Calculated properties

[r2SCAN meta-GGA] amorphous Ga-Zn oxide (Ga:Zn = 1:2), Zn atom (bonded to 4 O; 1.65 Å from the defect) at an O vacancy (charge +2; the missing O was bonded to 1 Ga and 2 Zn; nearest metals Zn at 1.7 Å, Ga at 2.6 Å, Zn at 3.1 Å, Zn at 3.2 Å and Ga at 3.3 Å) (remark: such values missed their lab check; a learned potential made the glass): ⁶⁷Zn quadrupolar coupling constant C_Q = -28.4 MHz, electric field gradient asymmetry parameter = 0.81
[r2SCAN meta-GGA] indium zinc oxide (amorphous, 1 In per 5 Zn), Zn atom (bonded to 4 O; 2.57 Å from the defect) at interstitial H (charge +1; as a hydroxyl; nearest metals Zn at 2.3 Å, Zn at 2.3 Å, Zn at 2.6 Å, Zn at 2.6 Å and Zn at 2.7 Å) (remark: such values missed their lab check; a learned potential made the glass; the sign means little, as η is near 1): ⁶⁷Zn quadrupolar coupling constant C_Q = 22.6 MHz, electric field gradient asymmetry parameter = 1